Compound & Space group & Case & experiment & Functional & Result \\
\hline
TiCoCuAl & P4mm, tetragonal & - & - & DFT-PBEsol & density of states within about 0.2 eV of the Fermi energy 0.688 states/eV per atom; mean carrier speed at the Fermi energy 2.944 10⁵ m/s; G$_{Hill}$ 71.56 GPa; aggregate Young's modulus Y (VRH) 187.0 GPa; elastic stiffness coefficient c$_{11}$ 228.3 GPa; elastic stiffness coefficient c$_{12}$ 115.7 GPa \\
3C-carborundum & - & - & bulk modulus = 224 GPa (β (cubic)) & DFT-PBE & bulk modulus B 212 GPa \\
In$_{2}$GaP$_{3}$ & I$\bar{4}$m2, tetragonal & - & - & DFT-PBE & calculated direct band gap 0.602 eV \\
NaCl-type scandium monobismuthide & - & - & - & DFT-PBE & cell volume per atom 27.4 Å^3/atom \\
ordered Si$_{0.5}$Ge$_{0.5}$ & Pmma, orthorhombic & (001) in-plane biaxial strain of -1.5%, no out-of-plane cell relaxation & - & DFT-PBE & ΔE vs. the undeformed cell 5.788 meV per atom; mean in-plane stress (negative in compression) -2.851 GPa \\
C15 ZrZn2 & Fd-3m & -3% uniaxial strain along [001], other dimensions held & - & WC & density of states within about 0.2 eV of the Fermi energy 1.193 states/eV per atom \\
ZrMoSi2 & R-3m & on the lattice of ZrTaSi2 & - & DFT-PBEsol & density of states within about 0.2 eV of the Fermi energy 0.638 states/eV per atom; mean carrier speed at the Fermi energy 3.312 10⁵ m/s; G$_{Hill}$ 42.51 GPa; aggregate Young's modulus Y (VRH) 114.6 GPa; elastic stiffness coefficient c$_{11}$ 188.1 GPa; elastic stiffness coefficient c$_{12}$ 83.22 GPa \\
AlBP$_{2}$ & P$\bar{4}$m2, tetragonal & - & - & PET-OMat-S (machine-learned potential) & cell volume per atom 16.0 Å^3/atom \\